Computed values

HSE06 gives interstitial Mg in α-quartz SiO2 (P3221) (with the pure elements as reservoirs) (remark: a lower state may be missing; not checked against measurements) a ΔH_f (E_F = E_VBM + E_g/2) of -0.06 eV, a stable charge state q at midgap E_F of 2 e, a defect formation energy ΔH_D,q (q = +2, E_F = E_V) of -7.87 eV and a defect formation energy ΔH_D,q (q = 0, E_F = E_V) of 3.01 eV. optB88-vdW//r²SCAN+rVV10 gives the reaction Ru(EtCp)2 → Ru(EtCp)* + EtCp* (Ru(EtCp)2 = bis(ethylcyclopentadienyl)ruthenium) at a full inhibitor layer of (dimethylamino)trimethylsilane (bound by SiMe3(NMe2) → SiC5H14N* + ½ H2; 2.0 per nm²), less one molecule per cell, on bare Co(0001) slab (A = 1.47 nm² per cell) (remark: not checked against measurements; from a constrained structure, not a true saddle) a saddle-point energy relative to the isolated reactants of -0.25 eV, an activation barrier from the adsorbed state of 1.25 eV and a shift of the transition-state energy by the inhibitor, inhibited less uninhibited surface, each at its best site of 0.20 eV. transition-state theory on r²SCAN+rVV10 predicts that the reaction MoO2Cl2 → MoO2Cl* + Cl* on hydroxyl-covered wurtzite ZnO(0001) (bridging OH coverage 5.6 nm⁻²) (cell footprint 1.08 nm², gas pressure set to 10 Pa) (remark: this method missed its lab check on sticking probabilities; a higher saddle may lie on the way; a lower path may exist; includes a rearrangement of the surface; other bonds change too; the polar slab has an unscreened field) has an Arrhenius activation energy of the reaction from the adsorbed state at 250 °C of 0.20 eV, a log₁₀ of the Arrhenius prefactor for the surface reaction starting from the adsorbed state, in s⁻¹, at 250 °C of 12.7, a log10(k/s⁻¹) from the adsorbed state at 250 °C of 10.8 and a log10 of the site-normalized forward reaction rate in s⁻¹ at 250 °C, treating the reaction as irreversible of 4.2. r²SCAN with semicore states predicts that an O atom (bonded to 2 In, 1 Ga and 1 Zn at 1.86 to 2.30 Å) in melt-quenched amorphous InGaZnO4 (quench rate 270 K/ps) (defect-free, melt-quenched sample 5) (remark: such values missed their lab check; a learned potential made the glass) has a ¹⁷O quadrupole coupling constant (C_Q) of -2.01 MHz. PBEsol on HSE06 geometries gives Fe_Al in alpha-Al2O3 (charge -1, spin 2, about C1 symmetry, nucleus: O with 3 Al at 1.80 to 1.92 Å and 1 Fe at 2.00 Å, 2.0 Å from the atom with the most spin) an a_iso(¹⁷O) of -9.51 MHz, a ¹⁷O anisotropic hfi parameter (A∥ − a)/2 of -2.21 MHz, an eQV_zz/h at the ¹⁷O nucleus of 1.72 MHz and a N↑ − N↓ in the atom's Voronoi cell of 0.067 electrons. rev-vdW-DF2//r²SCAN+rVV10 gives the reaction GeH4(g) + Cl* → H* + GeH3Cl(g) (exchange with a surface group; the two bonds swap partners) at a surface Si atom on Cl-covered Si(001)-2×1, with one Ge atom just under the site (2.36 nm² cell) (remark: not checked against measurements) an E_ads before reaction (negative = bound) of -0.11 eV, an energy change on going from the separated reactants to the separated products of 0.25 eV, a reaction energy from separated reactants to adsorbed products, before desorption of 0.28 eV and an energy needed to release the adsorbed product into the gas phase of -0.03 eV. B2GP-PLYP-D3(BJ)//ωB97X-D3(BJ) gives gaseous MoO2(OiPr) (name: isopropoxodioxomolybdenum) (remark: not checked against measurements) a vertical IE of 8.35 eV, an adiabatic ionization energy (AIE) of 8.09 eV, an electron affinity at the fixed neutral geometry of 1.42 eV, an adiabatic electron affinity (AEA) of 1.68 eV and a vertical detachment energy (VDE) of the anion of 1.77 eV. r²SCAN+rVV10 predicts that 1,3-cyclohexadiene adsorbed on bare Cu(111) (coverage 1.14 per nm², intact) (remark: this method missed its lab check) has an adsorption energy (negative if bound) of -1.00 eV. PBE0-D3(BJ) predicts that the gas-phase reaction RuCpI(CO)2 → RuCpI(CO) + CO has a Ru-C bond length to the leaving ligand in the reactant of 1.871 angstrom, a summed Wiberg-Mayer bond order to the departing ligand of 1.02, a relaxed force constant of the breaking bond of 312 N/m, a Bader charge of the leaving ligand in the reactant of -0.13 e and an electronic dissociation energy to unrelaxed fragments of 234 kJ mol⁻¹. ωB97M-V/SMD//B3LYP-D4 predicts that the H2SO4-facilitated splitting of the Si–N linkage of Si(OH)3-N(SiH3)2 (a molecular model of silicon nitride) by water in aqueous media (associative reaction path, 1 M etchant as a preformed complex, 3 added explicit waters) (remark: this method missed its lab check) has a ΔG_RC relative to isolated reactants (T = 25 °C) of 15.1 kJ mol⁻¹, a Gibbs free energy of the first transition state (Si-O bond formation) relative to the separated reactants at 25 °C of 48.3 kJ mol⁻¹, a Gibbs free energy at 25 °C of adduct intermediate Int1 referenced to the infinitely separated reactants of 36.2 kJ mol⁻¹, a ΔG of TS2 vs. separated reactants (H transfer, 25 °C) of 48.0 kJ mol⁻¹, a free energy of intermediate 2 (an adduct) with respect to the isolated reactants at 25 °C of 46.7 kJ mol⁻¹ and a Gibbs free energy change from the isolated reactants to transition state 3 (silicon–nitrogen bond scission) at 25 °C of 47.2 kJ mol⁻¹. harmonic transition-state theory on rev-vdW-DF2 predicts that *HCO → *CO + *H on the Al/Ni-terminated NiAl(110) facet (remark: this method missed its lab check on barriers) has a log10 of the forward rate constant in s⁻¹ at 200 °C of 6.2, a log10 of the forward rate constant in s⁻¹ at 300 °C of 7.5, a log10 of the forward rate constant in s⁻¹ at 400 °C of 8.5 and a log10(k_rev/s⁻¹) at 300 °C, per site at unit coverages of 1.2. LAK on r²SCAN geometries gives an O atom (bonded to 1 In, 1 Ga and 1 Zn at 1.81 to 2.15 Å) in amorphous oxide with a metal composition of In:Ga:Zn = 1:2:1 (defect-free, melt-quenched sample 4) (remark: such values missed their lab check; a learned potential made the glass; the sign means little, as η is near 1) a ¹⁷O quadrupole coupling constant (C_Q) of -4.17 MHz.